Compound; System; Method; La 6s character of the excess-electron orbital in the rearranged anion [%]; La 5d character of the excess-electron orbital in the rearranged anion [%]; Weight of the added electron's orbital outside the occupied free-atom shells after rearrangement of the anion [%]; Square root of the mean-square radius of the rearranged anion's excess-electron orbital [Å]
gaseous LaH(iPr)2; name: hydridodiisopropyllanthanum; ωB97M-V//ωB97X-D3(BJ); 36; 29; 28; 3.0